## EuMn2As2 in P-3m1
HSE06 hybrid DFT results
density of states within about 0.4 eV of the Fermi level: 0.097 states/eV per atom
largest spin moment on one atom: 6.875 μB

## Zr<sub>2</sub>Cu<sub>2</sub>Zn in P4/mbm, no. 127, lithium incorporated on the zinc sublattice (Li<sub>Zn</sub>), substituted fraction x = 1/6
r2SCAN meta-GGA results
lattice constant a: 6.961 Å
lattice constant c: 3.512 Å
mean distance from the doped site to its 4 nearest neighbours: 2.726 Å
change in volume per atom: 0.673 %

## PdTe2 in P-3m1, Ni substituting for Pd, 1 in 9
r2SCAN meta-GGA results
density of states within about 0.4 eV of the Fermi level: 0.447 states/eV per atom

## MgTl2SiSe4 in I-42m, (100) surface, 7.9 Å film
r2SCAN meta-GGA results
electron affinity: 4.8 eV

## wurtzite magnesium telluride in P6<sub>3</sub>mc, no. 186, chlorine incorporated on the tellurium sublattice (Cl<sub>Te</sub>), substituted fraction x = 1/18
DFT (PBEsol) results
remark: doubtful
net spin moment of the cell: 0.249 μB
largest spin moment on one atom: 0.006 μB

## germanium phosphide, selenium incorporated on the phosphorus sublattice (Se<sub>P</sub>) in a sheet, substituted fraction x = 1/24
r2SCAN meta-GGA results
substitution energy: 0.7 eV

## neptunium triiodide in Cmcm, no. 63, nanosheet, 2-layer slab
HSE06+D3(BJ) results
largest spin moment on one atom: 3.878 μB

## Cu<sub>5</sub>Zn<sub>6</sub> in Immm, no. 71, (010)-oriented surface, film 9.4 angstroms in thickness
HSE12s results
calculated band gap: 0.0 eV

## artroeite (H<sub>2</sub>PbAlO<sub>2</sub>F<sub>3</sub>), (010)-oriented surface, film 11.6 angstroms in thickness
BEEF-vdW results
remark: doubtful
calculated smallest direct gap: 4.456 eV

## K2AgVSe4 in Fddd, (100) surface, 7.3 Å film
DFT-LDA results
magnetic moment: 0.2 μB per atom

## Pb<sub>3</sub>Nb<sub>2</sub>O<sub>8</sub> in R-3m, no. 166
r2SCAN meta-GGA results
calculated band gap: 3.4 eV
experiment: Pb3Nb2O8 (phase not stated): band gap 2.72 eV

## Al<sub>6</sub>AsSb<sub>5</sub> in Cm, no. 8, neutral antisite arsenic on the aluminum sublattice (As<sub>Al</sub>) (site 5 of 6), 48-atom host supercell, chemical potentials taken from the elemental phases
DFT (PBEsol) results
remark: doubtful: it relaxed to a cell whose proportions differ from the given one's by over 8%
formation energy: 1.4 eV

## SrB<sub>2</sub>C<sub>2</sub> in P4/mbm, no. 127
DFT (PBEsol) results
remark: without LO-TO splitting
highest zone-center phonon: 1258 cm⁻¹

## FeGe2 in I4/mcm, Rh substituting for Fe, 1 in 8
DFT (PBEsol) results
lattice constant a: 5.818 Å
lattice constant c: 4.951 Å
mean distance from the doped site to its 10 nearest neighbours: 2.564 Å
change in volume per atom: 1.874 %

## rhombohedral Al4C3 in R-3m, Re substituting for Al (4-fold site), 1 in 28
DFT-LDA results
remark: doubtful: it includes the strain energy of another functional's geometry
substitution energy: 3.9 eV

## Sc<sub>2</sub>AlNbO<sub>7</sub> in Cm, no. 8, (010)-oriented surface, film 8.9 angstroms in thickness
HSEsol results
ionization energy: 7.5 eV

## FeNi<sub>2</sub>GeO<sub>6</sub> in R3, no. 146
AM05 results
density of states within about 0.4 eV of the Fermi level: 0.516 states/eV per atom
spin polarisation near the Fermi level: -12.90 %
largest spin moment on one atom: 3.828 μB

## La<sub>6</sub>RhSn<sub>2</sub> in P31m, no. 157, neutral vacant lanthanum site (Va<sub>La</sub>) (12-fold site), 27-atom simulation cell
r2SCAN meta-GGA results
density of states within about 0.4 eV of the Fermi level: 1.001 states/eV per atom

## orthorhombic platinum silicide, lead incorporated on the silicon sublattice (Pb<sub>Si</sub>), with 12.5% lead
GAM results
density of states within about 0.4 eV of the Fermi level: 0.259 states/eV per atom

## Fr<sub>2</sub>Sb<sub>2</sub>As in Fmmm, no. 69
HSE06 hybrid DFT results
formation energy: -0.4 eV per atom

## Ta<sub>3</sub>Ag<sub>2</sub> in I4/mmm, no. 139
DFT (PBEsol) results
bulk modulus: 181 GPa

## Mg<sub>3</sub>Zn<sub>4</sub>O<sub>7</sub> in C2/m, no. 12, neutral vacant zinc site (Va<sub>Zn</sub>) (site 1 of 2), 42-atom host supercell, chemical potentials taken from the elemental phases
r2SCAN+D3(BJ)-ATM results
formation energy: 5.2 eV

## Mn<sub>2</sub>NiO<sub>8</sub> in P-3, no. 147
DFT-LDA results
largest spin moment on one atom: 1.251 μB

## Ta<sub>2</sub>Ru<sub>3</sub>Co<sub>3</sub> in P-4m2, no. 115
DFT-LDA results
density of states within about 0.4 eV of the Fermi level: 1.131 states/eV per atom

## Zn2SnSiP4 in I-4, In substituting for Si, 1 in 5
HSE06 hybrid DFT results
remark: doubtful: it includes the strain energy of another functional's geometry
substitution energy: 1.4 eV

## PdBiS in P2<sub>1</sub>3, no. 198
optB88-vdW results
density of states within about 0.4 eV of the Fermi level: 0.414 states/eV per atom

## Ti<sub>5</sub>Te in Cmmm, no. 65, (100)-oriented surface, film 6.0 angstroms in thickness
DFT-LDA results
work function: 3.7 eV

## Zr2CuGe4 in Cmcm, Al substituting for Ge (site 2 of 4), 6.25% Al
r2SCAN meta-GGA results
density of states within about 0.4 eV of the Fermi level: 0.324 states/eV per atom

## scandium iodide in R-3, no. 148, nanosheet, 4-layer slab
r2SCAN+D3(BJ) results
ionization energy: 6.5 eV

## TaNb<sub>2</sub>C<sub>3</sub> in P4/nmm, no. 129, (100)-oriented surface, film 9.4 angstroms in thickness
HSE06 hybrid DFT results
remark: doubtful: it includes the strain energy of another functional's geometry
surface energy: 3.3 J/m²

## InGa<sub>2</sub>TeSe<sub>2</sub> in Cm, no. 8, nanosheet, 1L
DFT-LDA results
calculated band gap: 1.1 eV

## YSc<sub>4</sub>AlN<sub>6</sub> in C2/m, no. 12, (100)-oriented surface, film 14.2 angstroms in thickness
r2SCAN meta-GGA results
mean distance to the nearest neighbour: 2.117 Å
distance between the film's outermost nuclei: 12.65 Å
shortest distance between two atoms: 1.909 Å